CoNiSi₄ (Pmmn, orthorhombic), ε_biax = +3% in the (100) plane
functional: r²SCAN
average volume per atom: 13.1 Å³/atom

PdCuAsSeS (Cmc2₁, orthorhombic)
functional: GGA-PBEsol
enthalpy of formation: -0.33 eV per atom

LiLuNiGe (F4̄3m, cubic)
functional: DFT-LDA
electron effective mass m*: 0.58 m_0

La₂Y₂In₂O (I4/mmm, tetragonal)
functional: MACE-MPA-0 (machine-learned potential)
shear modulus (VRH average): 30.66 GPa
Young's modulus E in the Hill approximation: 77.13 GPa
C11: 100.9 GPa
C12: 36.34 GPa
C13: 28.96 GPa
C33: 89.11 GPa

TaVMo (Imma), +2.4% shear strain between [010] and [001]
functional: r²SCAN
mean density of states in a window of roughly ±0.2 eV centred on EF: 0.447 states/eV per atom
E_strained − E_unstrained: 2.336 meV atom⁻¹
τ_shear: 1.966 GPa

SbAlCl₆ (C2/m, monoclinic), ε_biax = -1% in the (010) plane
functional: HSE06+D3
computed electronic band gap: 4.54 eV

Co₂Ag₃Ni₃ (Amm2, orthorhombic)
functional: HSE03
magnetic moment per atom: 0.79 μ_B/atom

wurtzite cadmium sulphide (P6₃mc, hexagonal), [0001]–[112̄0] shear strain: +1.5%
functional: Stillinger-Weber (force field)
E_strained − E_unstrained: 0.685 meV atom⁻¹
τ_shear: 0.605 GPa